Simulation summary

Ba2CuAlF9 (P21, #4) was studied in r2SCAN, where its energy above hull equals 18 meV/atom, its cohesive energy equals 5.08 eV/atom and its density equals 4.91 g/cm³.
Within r2SCAN, Sc3N2 (P-3m1, #164) is found to have an electrons outside the atoms per formula unit of 0.68.
GaSnON (Pca21, #29) was studied in r2SCAN+rVV10, where its quadrupole coupling size (N) equals 0.548 MHz and its highest NQR line (N) equals 0.441 MHz.
MgMoPoO6 (P21212, #18) was studied in r2SCAN, where its r2SCAN gap without the coupling equals 3.23 eV.